First-principles data

MoRu intermetallic (Pm-3m) was studied in r2SCAN+D3(BJ)-ATM, where its DOS near EF (about ±0.2 eV) equals 1.156 states/eV per atom, its average band velocity magnitude at EF equals 4.819 10⁵ m/s, its spin polarization around the Fermi energy equals 29.87 % and its maximum atom-resolved spin moment equals 0.685 μ_B. A (100) slab of PtNiSi2 (platinum nickel silicide) (Pmn21) (t_film = 5.2 Å) was studied in DFT (PBEsol), where its DOS near EF (about ±0.2 eV) equals 0.432 states/eV per atom.